Calculated properties

## CuAl (space group R-3m)
SCAN results
calculated E<sub>g</sub>: 0.00 eV
experiment: CuAl (body-centered orthorhombic): band gap = 0 eV (metallic, no gap)

## monoclinic TaNb<sub>2</sub>AsO<sub>10</sub> (space group Pm), -2% uniaxial strain along [010]
DFT-HSE06 results
calculated E<sub>g</sub>: 1.80 eV

## cubic BaHg (space group Pm-3m), +2% biaxial strain in the (001) plane, other dimensions held
PBE+D4 results
calculated E<sub>g</sub>: 0.00 eV
experiment: unstrained BaHg (CsCl type, Pm-3m): band gap = 0 eV (a metal, no gap)

## orthorhombic CaMgAsCl (space group Pmm2)
PBE+SOC results
calculated E<sub>g</sub>: 0.00 eV

## monoclinic WCr<sub>3</sub>O<sub>12</sub> (space group Pm)
DFT-HSE06 results
calculated E<sub>g</sub>: 2.30 eV

## trigonal ordered AlSe<sub>0.75</sub>S<sub>0.25</sub> (space group P3m1)
PBE+D3(BJ) results
calculated E<sub>g</sub>: 1.15 eV

## GaAlSb2 (space group P3m1)
HSE06@PBE results
calculated E<sub>g</sub>: 0.73 eV

## trigonal Sn<sub>5</sub>Ge<sub>3</sub>Si<sub>4</sub> (space group P3m1), -4.5% uniaxial strain along [1-100]
HSEsol results
calculated E<sub>g</sub>: 0.00 eV